| Formula | Space group | System | Theory | Site-projected net spin of p character (PAW sphere) [electrons] |
|---|---|---|---|---|
| AlN (aluminum nitride) | - | C_N–C_N center, charge +3, spin 1/2, about Cs symmetry, nucleus: N with 4 Al at 1.85 to 1.90 Å, 3.33 Å from the atom with the most spin | HSE06 | 0.016 |
| HfZrO4 (HZO) | Pc, no. 7 | H_i–W_Hf center, polar orthorhombic phase, Hf and Zr in alternate (001) planes, charge -1, spin 1, about C1 symmetry, nucleus: O with 1 Hf at 2.03 Å and 2 Zr at 2.03 to 2.13 Å, 2.93 Å from the atom with the most spin | HSE06 | 0.004 |
| beta-gallium(III) oxide | - | Mg_Ga–Fe_Ga center, charge -1, spin 5/2, on the Ga site with 6 O at a mean 2.00 Å and the Ga site with 6 O at a mean 2.00 Å, about C1 symmetry, nucleus: O with 3 Ga at 1.85 to 2.09 Å and 1 Fe at 2.07 Å, 2.07 Å from the atom with the most spin | HSE06 | 0.064 |
| 4H-silicon carbide | P6_3mc, no. 186 | O_i–Ga_Si center, 4H polytype, charge 0, spin 1/2, on the quasi-cubic site of Si, about Cs symmetry, nucleus: O with 1 C at 1.35 Å, 1 Si at 1.65 Å and 1 Ga at 2.01 Å, part of the defect, 1.35 Å from the atom with the most spin | HSE06 | 0.068 |